Crystal; Symmetry; Functional; Remark; Electron band mass [m_e]
orthorhombic CuAlSTe; #24; PBEsol+D3; -; 0.21
tetragonal KTaAs₂; #122; r2SCAN; -; 0.75
orthorhombic K₂PdF₃Br; #38; OFR2; -; 1.17
Ga4Al2As5P; Cm; optPBE-vdW; -; 0.06
orthorhombic La₄SeS₃F₄; #42; PBEsol; -; 0.38
CdZn4S2Te3; R3m; OFR2; -; 0.12
BaSrAsSbO6; Cm; HSE06; doubtful; 0.33
tetragonal LiCa₂PO; #123; TASK; -; 0.30
Ag2HgGeTe2Se2; C2; mBJ; -; 0.08
BaLaNO; R3m; PBEsol+D4; -; 0.77
rhombohedral ordered Cd₀.₅Mg₀.₅S₀.₇₅Se₀.₂₅; #160; PBEsol; -; 0.18
monoclinic ordered K₀.₅Rb₀.₅AlS₂; #6; SG4; -; 0.38
Y3CuO6; P2/m; PBEsol; doubtful; 1.71
tetragonal Sr₂Sc₂O₅; #123; BLYP; -; 0.79
orthorhombic CdPbSe₂; #26; LDA; -; 0.43
tetragonal KTl₂NbSe₄; #121; AM05; doubtful; 0.97